First-principles data

B1WC predicts that NaCd2InS4 in Fmm2 has a spectral reflectance at 589 nm of 16.82 %, an index of refraction at 589 nm of 2.391, an extinction coefficient k at 589 nm of 0.000, an index of refraction at 193 nm of 2.572 and an extinction coefficient k at 193 nm of 1.455.
GGA-PBEsol predicts that InB3NP3 in Pm, no. 6 has a spectral reflectance at 589 nm of 36.30 %, an index of refraction at 193 nm of 1.577 and an extinction coefficient k at 193 nm of 2.242.
r²SCAN predicts that Ti4RhCu in Cmmm, no. 65 has a spectral reflectance at 589 nm of 63.10 %, an index of refraction at 589 nm of 3.410, an extinction coefficient k at 589 nm of 4.186, an index of refraction at 193 nm of 1.072 and an extinction coefficient k at 193 nm of 2.353.
GGA-PBEsol gives CaAu4P2 in R-3m, no. 166 a spectral reflectance at 589 nm of 50.94 %, an index of refraction at 589 nm of 3.123, an extinction coefficient k at 589 nm of 2.909, an index of refraction at 193 nm of 1.602 and an extinction coefficient k at 193 nm of 1.831.